Computed values

According to r²SCAN+rVV10, monoclinic HfCu2Ba2Se5 (No. 12) has a magnetic moment of 0.00 Bohr magnetons per atom.
According to an optimally tuned hybrid with spin-orbit coupling, trigonal Cu2CaS2 (No. 164) has a calculated bandgap of 2.65 eV.
At the r2SCAN meta-GGA level, orthorhombic Ni4CaC (No. 63) shows a calculated bandgap of 0.00 eV.
According to r²SCAN+rVV10, a triclinic SiAs4Se8(1-10) slab (No. 1) has an E_surf of 0.21 J m⁻².
According to RPBE, a hexagonal BiNi2Te(11-22) slab (No. 187) (treated as non-magnetic) has an electron work function of 4.03 eV.
At the r2SCAN meta-GGA level, orthorhombic ordered CdSn0.5Si0.5N2 (No. 31) shows a magnetic moment of 0.00 Bohr magnetons per atom.
According to r²SCAN+U, Li12Fe4(HPO4)3(NO3)(PO4)4(OH) (P1) has an enthalpy of formation of -2.17 eV per atom.
According to r2SCAN meta-GGA, a cubic Au16PdY15(311) slab (No. 225) has an E_surf of 1.13 J m⁻².
At the the study of a defect (r²SCAN+rVV10, against HSE06's band edges) level, calcium on the indium site in zinc-blende indium(III) phosphide (No. 216) shows a defect formation energy (DFE) with E_F at the center of the band gap, under defect-favoring growth conditions of 1.74 eV.
At the r²SCAN+rVV10 level, tetragonal ordered KBr0.8Cl0.2 (No. 87) shows a volume of 34.0 Å³/atom.
At the r2SCAN meta-GGA level, Ir32In15B32P (C2/m) shows an enthalpy of formation of -0.21 eV per atom.
At the rev-vdW-DF2 level, orthorhombic SbAsTe3 (No. 36) shows a crystallographic density D_x of 6.15 g/cc and an energy above the convex hull of competing phases of 34 meV atom⁻¹.